Simulation summary

1. OH-terminated m-ZrO$_{2}$($\bar{1}$11) (4.5 bridging OH nm⁻²), C atom (bonded to 3 H and N; one of 8 alike) of intact adsorbed Hf(NMe2)4, adsorbed at an areal density of 0.75/nm²: r2SCAN ΔSCF on r2SCAN+rVV10 geometries (remark: not checked against measurements; a bond of the surface opens) core-level C 1s binding-energy shift (relative to C bonded to 3 H and N in gaseous Hf(NMe2)4, a mean over 8 such atoms) -1.07 eV, initial-state part of the C 1s shift (relative to C bonded to 3 H and N in gaseous Hf(NMe2)4, a mean over 8 such atoms) 0.18 eV, final-state (screening) part of the C 1s shift (relative to C bonded to 3 H and N in gaseous Hf(NMe2)4, a mean over 8 such atoms) -1.25 eV
2. hydroxylated monoclinic HfO$_{2}$(001) surface bearing 7.6 bridging OH per nm², reaction O-H* + (O)2SiCl2* → (O)3SiCl* + HCl (later ligand exchange; following O-H* + SiCl4 → O-SiCl3* + HCl and then O-H* + O-SiCl3* → (O)2SiCl2* + HCl; the grafted Si is bonded to three O of the surface), simulation box cross-sectional area: 1.06 nm2: HSE06-D3(BJ)//r2SCAN+rVV10 (remark: the saddle covers only part of the step; the saddle may be that of another motion) computed gap of the thin slab with its surface states (at the transition state) 4.66 eV
3. InGaZnO$_{4}$ (amorphous, low density, 5.24 g/cm³), In atom (bonded to 5 O; 3.31 Å from the defect) at an O vacancy with one H 2.5 Å away (charge -1; as H on metal; the missing O was bonded to 1 In and 2 Zn; the metals nearest to the vacant site are Zn at 1.2 Å, In at 1.9 Å, Zn at 2.8 Å, Ga at 3.1 Å and Ga at 3.4 Å): DFT-r2SCAN (remark: such values missed their lab check, which had only other elements; a learned potential made the glass; metals trap two of the electrons, and in HSE06 such forms are almost never as stable as charge +1) quadrupole coupling C_Q of ¹¹⁵In 41 MHz, field-gradient asymmetry η 0.51
4. cubic aluminum arsenide, point defect $\mathrm{P_{i}}$, in the q = -1 charge state: DFT-PBEsol (remark: from a small supercell, whose images affect the defect strongly) on-site force constant of P (softest direction) 6.2 eV/Å², on-site force constant of P (intermediate direction) 7.0 eV/Å², on-site force constant of P (stiffest direction) 16.5 eV/Å²
5. amorphous ternary oxide containing gallium and zinc in a mole ratio of 1 to 1, O atom (bonded to 1 Ga and 2 Zn; 3.21 Å from the defect) at an O vacancy holding one H (charge -1; as H on metal; the missing O was bonded to 1 Ga and 3 Zn; nearest metals Ga at 1.8 Å, Zn at 2.6 Å, Zn at 2.6 Å, Zn at 2.7 Å and Ga at 2.8 Å): DFT-r2SCAN (remark: not checked against measurements; a learned potential made the glass; metals trap two of the electrons; includes a lasting rearrangement of the glass; without the cell's charged background, about 0.2 eV higher per unit of positive charge; with the core hole its sign may differ) initial-state O 1s binding-energy shift (relative to its element's mean in the defect-free film) -0.37 eV, initial-state O 1s binding-energy shift (relative to the same atom without the defect) 0.01 eV
6. a-In–Ga–Zn–O with cation ratio In:Ga:Zn = 1:4:1, O atom (bonded to 2 Ga and 1 Zn; 2.84 Å from the defect) at an O vacancy (charge 0; the missing O was bonded to 3 Ga; nearest metals Ga at 1.5 Å, Ga at 1.7 Å, Ga at 2.5 Å, Ga at 3.3 Å and Ga at 3.5 Å): LAK on r2SCAN geometries (remark: such values missed their lab check; a learned potential made the glass) quadrupole coupling C_Q of ¹⁷O 4.04 MHz
7. clean (100)-oriented MgO surface, Cl atom (bonded to Mg of the surface) of the adsorbed product of the step TiCl4 → TiCl3* + Cl*, adsorbed at an areal density of 0.71/nm²: r2SCAN ΔSCF on r2SCAN+rVV10 geometries (remark: not checked against measurements; the product may have lower forms) core-level Cl 2p3/2 binding-energy shift (relative to Cl bonded to Ti in gaseous TiCl4) -5.16 eV, initial-state part of the Cl 2p3/2 shift (relative to Cl bonded to Ti in gaseous TiCl4) -4.74 eV, final-state (screening) part of the Cl 2p3/2 shift (relative to Cl bonded to Ti in gaseous TiCl4) -0.42 eV
8. clean Mo(110) surface, band of the up-and-down vibration of H bonded to three Mo (mixed with the in-plane vibration of H bonded to three Mo; the higher in wavenumber of 2 such; one mode per cell) at the reacting site before the step SiH2* → SiH* + H* (earlier: SiH4 dissociates at its bond to H, then the fragment gives H to the face), computational cell 1.1 nm² in area: DFT-PBEsol (remark: such values missed their lab check in r2SCAN+rVV10) harmonic wavenumber 1189 cm-1
9. bromellite (beryllium oxide), $\mathrm{H_{i}}$-$\mathrm{B_{Be}}$ complex, charge -2, atom: B with 1 H at 1.13 Å, 2 O at 1.58 to 1.59 Å and 2 Be at 1.85 to 1.92 Å, part of the defect: PBEsol ΔSCF on r2SCAN geometries (remark: such values missed their lab check, which had only other elements) core-level B 1s binding-energy shift (relative to B on Be's site at charge +1) -7.22 eV
10. gas-phase dissociation Mo(vtms)(CO)4 → Mo(vtms)(CO)3 + CO, vtms: vinyltrimethylsilane: B2GP-PLYP-D3(BJ)//ωB97X-D3(BJ) (remark: not checked against measurements; a structure keeps a stray imaginary mode) bond dissociation energy at 0 K 1.34 eV
11. dititanium nitride (space group P4$_{2}$/mnm), Fe diffusion via vacancies, substituting for Ti, as a complex with a vacant Ti site: PBEsol on r2SCAN geometries magnetic moment of Fe (in the lowest state) 0.91 μB
12. reaction HfCp2(NH)Cl* → HfCp2Cl* + NH* on Hf/N-terminated HfN(100): RPBE//rev-vdW-DF2 (remark: this method puts whole depositions too far uphill) reaction energy (each species adsorbed separately) 1.08 eV
13. ligand-exchange pathway from Ti(CH$_{3}$)Cl$_{3}$ + SiH(CH$_{3}$)$_{3}$ to TiHCl$_{3}$ + Si(CH$_{3}$)$_{4}$ in the gas phase: transition-state theory with Eckart tunneling on r2SCAN-D4//ωB97X-D3(BJ) (remark: not checked against measurements) log10 of the rate constant in cm³ molecule⁻¹ s⁻¹ (100 °C, high-pressure limit) -31.8, log10 of the rate constant in cm³ molecule⁻¹ s⁻¹ (200 °C, high-pressure limit) -28.5, log10 of the rate constant in cm³ molecule⁻¹ s⁻¹ (300 °C, high-pressure limit) -26.3, log10 of the rate constant in cm³ molecule⁻¹ s⁻¹ (400 °C, high-pressure limit) -24.7
14. adsorbed atomic Cl on Si-terminated NbSi$_{2}$(10$\bar{1}$2) precovered with 16.9 × 10¹⁴ Nb atoms/cm², slab area 1.53 × 10⁻¹⁴ cm² per cell: RPBE//rev-vdW-DF2 (remark: the same calculation in rev-vdW-DF2 missed its lab check on clean surfaces; the surface itself rearranges; the layer rearranges into a lower form than its reference; an adsorbed state may be short-lived; the layer is metastable) adsorption energy (negative if bound) -4.59 eV, change in adsorption energy from the clean surface (positive if weaker) -1.36 eV
15. the product complex of the gas-phase protolysis Rh(MeCp)(chd) + CH3SH → Rh(CH3S)(chd) + MeCpH, singlet; MeCpH: 1-methylcyclopentadiene, chd: 1,3-cyclohexadiene: ωB97X-D3(BJ) entropy at 298 K and 1 bar relative to the separated reactants -195.0 J/(mol K), total Hirshfeld charge on the first reactant's atoms 0.23 e
16. CaTiO$_{3}$ (perovskite, 8 f.u. cell, 2 Na in place of Ca, 2 Nb in place of Ti), SG P1, 1 SQS cell, unstressed: DFT-PBEsol (remark: not checked against measurements) lowest zone-center optical phonon (40-atom cell, no LO-TO splitting) 74 cm-1, highest zone-center optical phonon (40-atom cell, no LO-TO splitting) 843 cm-1